[HSE] BaSrLa2Au4Sn4 [C2/m] (remark: doubtful: the cell and its end members may not have kept one structure): energy of mixing from BaLaAu2Sn2 and SrLaAu2Sn2 in the P-3m1 structure = -0.658 meV/atom